First-principles data

MgReO3 (space group P-1) by HSE06 → calculated band gap 2.90 eV
Bi5Sn3Tb (space group P2/m, No. 10), spin polarisation off by r2SCAN+rVV10 (remark: 4f levels left out) → calculated band gap 0.00 eV
BeSiO3 (space group R-3c) by HSE06 → calculated band gap 8.12 eV
BaCaS2 (space group Pnma) by r²SCAN → calculated band gap 2.36 eV
Mn<sub>2</sub>Al<sub>2</sub>O<sub>7</sub> (space group P-1) by r²SCAN → calculated band gap 1.67 eV
tetragonal Ag4 Au4 F32 K5 Tb1 (space group P4, No. 75) by r²SCAN (remark: 4f levels left out) → calculated band gap 1.40 eV
chalcopyrite copper aluminum disulfide by HSE06 → calculated band gap 3.14 eV; vs experiment: band gap 3.45 eV
Ir<sub>2</sub>O<sub>5</sub> (space group C2/c) by r2SCAN+rVV10 → calculated band gap 0.00 eV
sodium cerate (Na<sub>2</sub>CeO<sub>3</sub>) (space group C2/c) by HSE06 → calculated band gap 4.47 eV
calcium selenate (CaSeO<sub>4</sub>) (space group Cmcm) by HSE06 → calculated band gap 5.91 eV
LiMgAl<sub>7</sub>P<sub>8</sub> (space group F-43m) by r2SCANh → calculated band gap 2.38 eV
Be4SiC3 (space group I-4m2) by HSE06 → calculated band gap 1.69 eV
Fe<sub>5</sub>Be<sub>2</sub>Si (space group I4/mcm) by r²SCAN → calculated band gap 0.00 eV
RuRhAs<sub>2</sub> (space group Pmn2<sub>1</sub>) by GGA-PBEsol → calculated band gap 0.00 eV
Al<sub>6</sub>O<sub>8</sub>(O<sub>2</sub>) (space group C2/m) by r2SCAN+rVV10 → calculated band gap 5.36 eV
CrHfNSe<sub>2</sub> (space group P2<sub>1</sub>/m) by r2SCAN+rVV10 → calculated band gap 0.00 eV